First-principles data

Calculations on the Sr4Mn3O10(010) surface in Cmce, no. 64 (O termination above Sr and Mn, from the bulk band edges) with r2SCAN+U yield an EA of 1.73 eV.
With r2SCAN with HSE06 band edges, we obtain for the Li_{Zn} defect in Sr9Cu2Zn4O14 in C2/m, no. 12 (4i Wyckoff site with reduced coordinates (0.39, 0, 0.8)) (remark: further charges may be stable) a zero-phonon line (ZPL) for electron capture at q = 0 of 2.75 eV, a relaxation energy E_rel (electron capture, initial charge 0) of 0.71 eV, an average vibrational quantum for electron capture by a centre of charge 0 of 57 meV, a Huang–Rhys factor (lower bound) for electron capture in the 0 charge state of 12.6, a classical electron capture barrier for charge state 0 of 1.46 eV and an Eem (radiative e⁻ capture, initial charge 0) of 2.04 eV.
With hybrid DFT (HSE06), we obtain for the Al_{Hf}–Ti_{Hf} pair in ferroelectric orthorhombic HfO2 (remark: Al_Hf–Ti_Hf(-8) may not be converged; some electrons of Al_Hf–Ti_Hf(-8) may be the host's own) a metastable (7−/8−) CTL above the VBM of 5.51 eV and a metastable (7−/8−) CTL below the CBM of 0.58 eV.
With r2SCAN+U, we obtain for a randomly mixed alloy of Co0.75Mg0.25F2 in P4_2/mnm, no. 136 a mixing energy of 2.1 meV atom⁻¹, a symmetric Margules parameter W of 0.034 eV per shared site, a mass density of 4.25 g/cc and a relative volume deviation from Vegard's law of 0.1 %.